DFT results

Q: What does DFT (PBE) give for a neutral Se vacancy (V_Se) (next to 3 Ta) in TaWSe₄ (space group P6̄m2, #187) (24-atom cell) (remark: doubtful)?
A: The density of states within about 0.4 eV of the Fermi energy is 0.344 states/eV per atom.

Q: What does HSE06@PBE give for W₂Mo₂S₃Se₅ (space group Pm, #6)?
A: The computed widest band gap in the vicinity of the Fermi level is 1.223 eV and the computed occupied-unoccupied gap is 1.223 eV.

Task: estimate the DFT (PBE) result for Ti3Sn (space group Cmcm).
Answer: density of states within about 0.2 eV of the Fermi energy 0.934 states/eV per atom

Q: What does r2SCAN+D3(BJ) give for a neutral native Hf interstitial (Hfᵢ) in HfSn₂S₅Se (space group P3m1, #156) (36-atom cell)?
A: The maximum host-atom displacement Δr_max is 0.355 Å.